Computed values

* B3As2Sb (space group Imm2), +2.4% biaxial strain in the (010) plane: GGA-PBEsol strain energy 16.14 meV/atom, mean in-plane normal stress in the tension-positive convention 6.956 GPa
* AgCu$_2$I$_4$ (space group No. 111), (001) biaxial strain, ε = -1.2%: GFN1-xTB (tight binding) strain energy 0.802 meV/atom, mean in-plane normal stress in the tension-positive convention -0.354 GPa
* magnesium aluminate spinel, -4.5% axial strain in the [111] direction: r²SCAN strain energy 23.20 meV/atom, stress along the uniaxial loading direction (positive for tension) -17.15 GPa
* HfO2 (space group Pca21), +2% biaxial strain in the (100) plane, other dimensions held: SCAN+rVV10 strain energy 15.12 meV/atom, mean in-plane normal stress in the tension-positive convention 10.94 GPa